DFT (r2SCAN) run on amorphous ternary oxide containing indium and zinc in a mole ratio of 5 to 1, In atom (bonded to 5 O; 3.97 Å from the defect) (the higher in coupling of 2 such) at an O vacancy holding one H (charge +1; as H on metal; the missing O was bonded to 3 In and 1 Zn; nearest metals In at 1.8 Å, In at 2.0 Å, Zn at 2.2 Å, In at 2.4 Å and In at 3.4 Å) (remark: such values missed their lab check, which had only other elements; a learned potential made the glass; includes a lasting rearrangement of the glass) finished: ¹¹⁵In quadrupolar coupling constant C_Q = 212 MHz, η (EFG) = 0.08
DFT (r2SCAN) run on amorphous In-Ga-Zn oxide (In:Ga:Zn = 3:2:1), In atom (bonded to 6 O; to 7 O without the defect; 2.64 Å from the defect) at an O vacancy (charge 0; the missing O was bonded to 3 In and 1 Ga; nearest metals Ga at 1.6 Å, In at 2.0 Å, In at 2.6 Å, In at 2.6 Å and In at 3.6 Å) (remark: such values missed their lab check, which had only other elements; a learned potential made the glass) finished: ¹¹⁵In quadrupolar coupling constant C_Q = -270 MHz, η (EFG) = 0.66
LAK on r2SCAN geometries run on a-In–Ga–Zn–O with cation ratio In:Ga:Zn = 2:1:3, In atom (bonded to 5 O; 3.37 Å from the defect) at interstitial H (charge +1; as a hydroxyl; nearest metals Zn at 2.3 Å, Zn at 2.5 Å, Zn at 2.5 Å, Zn at 2.6 Å and Ga at 2.8 Å) (remark: such values missed their lab check, which had only other elements; a learned potential made the glass) finished: ¹¹⁵In quadrupolar coupling constant C_Q = 228 MHz
HSE06 on r2SCAN geometries run on amorphous ternary oxide containing indium and gallium in a mole ratio of 3 to 1, In atom (bonded to 5 O; to 6 O without the defect; 3.42 Å from the defect) at an O vacancy (charge +2; the missing O was bonded to 2 In and 1 Ga; nearest metals In at 2.3 Å, Ga at 2.3 Å, In at 2.4 Å, Ga at 3.2 Å and In at 3.4 Å) (remark: such values missed their lab check, which had only other elements; a learned potential made the glass; includes a lasting rearrangement of the glass) finished: ¹¹⁵In quadrupolar coupling constant C_Q = -266 MHz
DFT (r2SCAN) run on amorphous ternary oxide containing indium and zinc in a mole ratio of 2 to 1, In atom (bonded to 5 O; to 6 O without the defect; 2.41 Å from the defect) at an O vacancy holding one H (charge +1; as H on metal; the missing O was bonded to 3 In; nearest metals In at 2.0 Å, In at 2.3 Å, In at 2.4 Å, In at 3.1 Å and In at 3.2 Å) (remark: such values missed their lab check, which had only other elements; a learned potential made the glass; the structure isn't a minimum in HSE06) finished: ¹¹⁵In quadrupolar coupling constant C_Q = -313 MHz, η (EFG) = 0.38
LAK on r2SCAN geometries run on a-In–Ga–Zn–O with cation ratio In:Ga:Zn = 3:1:1, In atom (bonded to 4 O; to 5 O without the defect; 2.55 Å from the defect) at an O vacancy (charge 0; the missing O was bonded to 2 In and 2 Zn; nearest metals Zn at 1.6 Å, Zn at 1.8 Å, In at 1.8 Å, In at 2.5 Å and Zn at 3.7 Å) (remark: such values missed their lab check, which had only other elements; a learned potential made the glass) finished: ¹¹⁵In quadrupolar coupling constant C_Q = 243 MHz
LAK on r2SCAN geometries run on amorphous ternary oxide containing indium and gallium in a mole ratio of 2 to 1, In atom (neighbours O at 2.11, 2.17, 2.23, 2.26, 2.38 and 2.61 Å; H at 1.86 Å; nearest metal Ga at 3.00 Å; 1.86 Å from the defect) at an O vacancy with one H 2.6 Å away (charge -1; as H on metal; the missing O was bonded to 2 In and 1 Ga; the metals nearest to the vacant site are In at 1.4 Å, In at 1.9 Å, Ga at 2.2 Å, In at 3.4 Å and In at 3.4 Å) (remark: such values missed their lab check, which had only other elements; a learned potential made the glass; metals trap two of the electrons, and in HSE06 such forms are almost never as stable as charge +1) finished: ¹¹⁵In quadrupolar coupling constant C_Q = 238 MHz, η (EFG) = 0.76
LAK on r2SCAN geometries run on amorphous InGaZnO4 of low density (5.24 g/cm³), In atom (bonded to 5 O; 2.67 Å from the defect) at interstitial H (charge -1; as a hydroxyl; nearest metals Zn at 2.6 Å, In at 2.7 Å, Ga at 3.4 Å, Ga at 3.5 Å and Zn at 3.6 Å) (remark: such values missed their lab check, which had only other elements; a learned potential made the glass; metals trap two of the electrons, and in HSE06 such forms are almost never as stable as charge +1; includes a lasting rearrangement of the glass) finished: ¹¹⁵In quadrupolar coupling constant C_Q = 275 MHz
DFT (r2SCAN) run on amorphous In-Ga-Zn oxide (In:Ga:Zn = 1:2:1), In atom (bonded to 5 O; 3.29 Å from the defect) at an O vacancy holding two H (charge 0; as two H on metals; the missing O was bonded to 2 In, 1 Ga and 1 Zn; nearest metals Zn at 2.1 Å, In at 2.2 Å, Ga at 2.3 Å, In at 2.4 Å and In at 3.3 Å) (remark: such values missed their lab check, which had only other elements; a learned potential made the glass) finished: ¹¹⁵In quadrupolar coupling constant C_Q = 85 MHz, η (EFG) = 0.85
DFT (r2SCAN) run on amorphous In2O3 (a-In2O3), In atom (neighbours O at 2.11, 2.11, 2.12, 2.18 and 2.19 Å; nearest metal In at 3.24 Å; 2.35 Å from the defect) at an O vacancy (charge +2; the missing O was bonded to 3 In; nearest metals In at 2.2 Å, In at 2.3 Å, In at 2.4 Å, In at 3.1 Å and In at 3.2 Å) (remark: such values missed their lab check, which had only other elements; a learned potential made the glass) finished: ¹¹⁵In quadrupolar coupling constant C_Q = 211 MHz, η (EFG) = 0.59
LAK on r2SCAN geometries run on a-In–Ga–Zn–O with cation ratio In:Ga:Zn = 2:3:1, In atom (bonded to 5 O; 2.85 Å from the defect) at an O vacancy holding one H (charge -1; as H on metal; the missing O was bonded to 2 In, 1 Ga and 1 Zn; nearest metals In at 1.7 Å, Zn at 2.2 Å, Ga at 2.3 Å, In at 3.1 Å and Ga at 3.4 Å) (remark: such values missed their lab check, which had only other elements; a learned potential made the glass; it may ionize in a larger cell; metals trap two of the electrons, and in HSE06 such forms are almost never as stable as charge +1) finished: ¹¹⁵In quadrupolar coupling constant C_Q = -215 MHz
DFT (r2SCAN) run on a-In–Ga–Zn–O with cation ratio In:Ga:Zn = 1:4:1, In atom (bonded to 4 O at 2.02 to 2.08 Å), undefected host, quenched structure no. 6 (remark: such values missed their lab check, which had only other elements; a learned potential made the glass) finished: ¹¹⁵In quadrupolar coupling constant C_Q = -177 MHz, η (EFG) = 0.82
HSE06 on r2SCAN geometries run on a-In–Ga–Zn–O with cation ratio In:Ga:Zn = 10:1:1, In atom (bonded to 6 O at 2.11 to 2.25 Å) (the higher in coupling of 2 such), undefected host, quenched structure no. 5 (remark: such values missed their lab check, which had only other elements; a learned potential made the glass) finished: ¹¹⁵In quadrupolar coupling constant C_Q = 161 MHz
HSE06 on r2SCAN geometries run on amorphous In-Ga oxide (In:Ga = 1:5), In atom (bonded to 5 O at 2.10 to 2.20 Å), defect-free, quenched sample 4 (remark: such values missed their lab check, which had only other elements; a learned potential made the glass; the sign means little, as η is near 1) finished: ¹¹⁵In quadrupolar coupling constant C_Q = 158 MHz
LAK on r2SCAN geometries run on amorphous In-Ga-Zn oxide (In:Ga:Zn = 5:1:6), In atom (bonded to 6 O; 3.99 Å from the defect) at an O vacancy with one H 3.3 Å away (charge -1; as H on metal; the missing O was bonded to 2 In and 2 Zn; the metals nearest to the vacant site are In at 1.6 Å, Zn at 1.8 Å, Zn at 2.0 Å, Zn at 2.3 Å and Zn at 3.6 Å) (remark: such values missed their lab check, which had only other elements; a learned potential made the glass; it may ionize in a larger cell; metals trap two of the electrons, and in HSE06 such forms are almost never as stable as charge +1) finished: ¹¹⁵In quadrupolar coupling constant C_Q = 222 MHz
HSE06 on r2SCAN geometries run on amorphous ternary oxide containing indium and zinc in a mole ratio of 1 to 2, In atom (bonded to 6 O; 3.20 Å from the defect) at interstitial H (charge -1; as H on metal; nearest metals In at 1.9 Å, Zn at 2.0 Å, In at 2.2 Å, In at 3.2 Å and In at 3.2 Å) (remark: such values missed their lab check, which had only other elements; a learned potential made the glass; usually not the lowest form at this charge; the sign means little, as η is near 1) finished: ¹¹⁵In quadrupolar coupling constant C_Q = 213 MHz
LAK on r2SCAN geometries run on amorphous In-Ga-Zn oxide (In:Ga:Zn = 2:1:1), In atom (bonded to 6 O; to 5 O without the defect; 3.94 Å from the defect) at an O vacancy with one H 2.6 Å away (charge -1; as H on metal; the missing O was bonded to 1 In, 1 Ga and 2 Zn; the metals nearest to the vacant site are Ga at 1.6 Å, In at 1.7 Å, Zn at 2.2 Å, Zn at 2.3 Å and Zn at 3.6 Å) (remark: such values missed their lab check, which had only other elements; a learned potential made the glass; metals trap two of the electrons, and in HSE06 such forms are almost never as stable as charge +1) finished: ¹¹⁵In quadrupolar coupling constant C_Q = -278 MHz
DFT (r2SCAN) run on a-In–Ga–Zn–O with cation ratio In:Ga:Zn = 4:1:1, In atom (bonded to 6 O at 2.13 to 2.53 Å), undefected host, quenched structure no. 7 (remark: such values missed their lab check, which had only other elements; a learned potential made the glass) finished: ¹¹⁵In quadrupolar coupling constant C_Q = 169 MHz, η (EFG) = 0.73
HSE06 on r2SCAN geometries run on amorphous In-Zn oxide (In:Zn = 1:1), In atom (bonded to 6 O at 2.11 to 2.30 Å), defect-free, quenched sample 6 (remark: such values missed their lab check, which had only other elements; a learned potential made the glass) finished: ¹¹⁵In quadrupolar coupling constant C_Q = 209 MHz
HSE06 on r2SCAN geometries run on a-In–Ga–Zn–O with cation ratio In:Ga:Zn = 1:3:6, In atom (bonded to 5 O; 3.99 Å from the defect) at an O vacancy (charge 0; the missing O was bonded to 1 In, 1 Ga and 2 Zn; nearest metals In at 1.6 Å, Ga at 1.9 Å, Zn at 2.1 Å, Zn at 2.1 Å and Zn at 3.5 Å) (remark: such values missed their lab check, which had only other elements; a learned potential made the glass) finished: ¹¹⁵In quadrupolar coupling constant C_Q = 171 MHz
LAK on r2SCAN geometries run on amorphous ternary oxide containing indium and gallium in a mole ratio of 1 to 2, In atom (with a share of the trapped electrons; neighbours O at 2.05, 2.16, 2.40 and 2.50 Å; nearest metal In at 2.78 Å; 4.28 Å from the defect) at interstitial H (charge -1; as a hydroxyl; nearest metals Ga at 2.4 Å, Ga at 2.6 Å, In at 2.6 Å, Ga at 2.7 Å and In at 3.0 Å) (remark: such values missed their lab check, which had only other elements; a learned potential made the glass; metals trap two of the electrons, and in HSE06 such forms are almost never as stable as charge +1) finished: ¹¹⁵In quadrupolar coupling constant C_Q = -489 MHz, η (EFG) = 0.41
DFT (r2SCAN) run on a-In–Ga–Zn–O with cation ratio In:Ga:Zn = 4:2:3, In atom (with a share of the trapped electrons; neighbours O at 2.10, 2.13, 2.16 and 2.24 Å; nearest metal In at 2.83 Å; 2.65 Å from the defect) at interstitial H (charge -1; as a hydroxyl; nearest metals Zn at 2.4 Å, In at 2.7 Å, In at 2.8 Å, In at 2.8 Å and Ga at 3.4 Å) (remark: such values missed their lab check, which had only other elements; a learned potential made the glass; it may ionize in a larger cell; metals trap two of the electrons, and in HSE06 such forms are almost never as stable as charge +1; includes a lasting rearrangement of the glass) finished: ¹¹⁵In quadrupolar coupling constant C_Q = 360 MHz, η (EFG) = 0.07
DFT (r2SCAN) run on amorphous ternary oxide containing indium and gallium in a mole ratio of 1 to 1, In atom (bonded to 5 O; 3.75 Å from the defect) at an O vacancy with one H 3.0 Å away (charge +1; as H on metal; the missing O was bonded to 2 In and 2 Ga; the metals nearest to the vacant site are In at 2.2 Å, Ga at 2.4 Å, Ga at 2.4 Å, In at 2.8 Å and Ga at 3.4 Å) (remark: such values missed their lab check, which had only other elements; a learned potential made the glass; the sign means little, as η is near 1) finished: ¹¹⁵In quadrupolar coupling constant C_Q = -272 MHz, η (EFG) = 0.90
LAK on r2SCAN geometries run on amorphous ternary oxide containing indium and zinc in a mole ratio of 1 to 5, In atom (bonded to 5 O and 1 H; to 6 O without the defect; 2.21 Å from the defect) at an O vacancy holding one H (charge +1; as H on metal; the missing O was bonded to 2 In and 2 Zn; nearest metals Zn at 1.9 Å, In at 2.2 Å, In at 2.4 Å, Zn at 2.7 Å and Zn at 3.6 Å) (remark: such values missed their lab check, which had only other elements; a learned potential made the glass) finished: ¹¹⁵In quadrupolar coupling constant C_Q = -295 MHz